trigonal SnPt2SSe5 in P3m1, neutral missing sulfur atom (v_S), supercell of 36 atoms; LDA; calculated energy gap between occupied and unoccupied states: 0.095 eV
hexagonal Mg3BN3, selenium substituting for boron (Se_B), doped with 12.5% selenium; HSE06; calculated energy gap between occupied and unoccupied states: 1.473 eV; total spin moment ms of the cell: 1 μB; maximum atom-resolved spin moment: 0.184 μB
SnGe12Si3 in P3m1, Sb substituting for Si (site 2 of 3), 1 in 9; r²SCAN+rVV10; calculated energy gap between occupied and unoccupied states: 0.000 eV
monoclinic ordered Hf0.5Zr0.5SnS4 in C2/m, neutral antisite hafnium on the tin sublattice (Hf_Sn), supercell of 24 atoms; optPBE-vdW; calculated energy gap between occupied and unoccupied states: 0.084 eV
tetragonal SrLu2O4 in I41/amd, nitrogen substituting for oxygen (N_O), site fraction 1/16; HSE06; calculated energy gap between occupied and unoccupied states: 2.324 eV; total spin moment ms of the cell: 1 μB; maximum atom-resolved spin moment: 0.561 μB
tetragonal Pb7SeTe6 in I4/mmm, neutral antisite tellurium on the lead sublattice (Te_Pb) (site 2 of 4), supercell of 28 atoms; AM05; calculated energy gap between occupied and unoccupied states: 0.000 eV
monoclinic SnGe13 in Cm, neutral missing germanium atom (v_Ge) (site 5 of 13), supercell of 42 atoms; PBEsol; calculated energy gap between occupied and unoccupied states: 0.000 eV
InCuFe2Se4 in I-42m, neutral In interstitial, 32-atom cell; LDA; calculated energy gap between occupied and unoccupied states: 0.000 eV
trigonal Zn6S3Se2Te in P3m1, indium substituting for zinc (In_Zn) (site 4 of 6), site fraction 1/18; vdW-DF2; calculated energy gap between occupied and unoccupied states: 0.000 eV
rhombohedral Cu3P2O8 in R3, neutral missing phosphorus atom (v_P) (site 1 of 2), supercell of 26 atoms; HSE06 (remark: not the ground state); calculated energy gap between occupied and unoccupied states: 1.914 eV; total spin moment ms of the cell: 5 μB; maximum atom-resolved spin moment: 0.783 μB
rhombohedral ordered Ga0.75Al0.25As0.75Sb0.25 in R3m, selenium substituting for arsenic (Se_As) (site 2 of 3), site fraction 1/12; PBEsol; calculated energy gap between occupied and unoccupied states: 0.000 eV
trigonal ordered Mg0.125Cd0.875S0.125Se0.875 in P3m1, aluminum substituting for cadmium (Al_Cd) (site 6 of 7), site fraction 1/21; HSE06; calculated energy gap between occupied and unoccupied states: 0.000 eV
TiAl2Cl8 in C2/c, neutral Ti vacancy, 44-atom cell; DD-PBE0; calculated energy gap between occupied and unoccupied states: 2.017 eV; total spin moment ms of the cell: 4 μB; maximum atom-resolved spin moment: 1.641 μB
orthorhombic YCuO3 in Pnma, calcium substituting for yttrium (Ca_Y), site fraction 1/8; HSE06 (remark: doubtful: a missing or small moment may come from starting with too little spin, or none); calculated energy gap between occupied and unoccupied states: 0.000 eV
monoclinic ordered Ge2Sb2S2.5Te2.5 in Cm, arsenic substituting for sulfur (As_S) (site 3 of 5), doped with 10% arsenic; rVV10; calculated energy gap between occupied and unoccupied states: 0.000 eV
monoclinic ordered HfSe1.5Te0.5 in Pm, bismuth substituting for selenium (Bi_Se) (site 2 of 3), site fraction 1/12; HSE06+D3(BJ); calculated energy gap between occupied and unoccupied states: 0.000 eV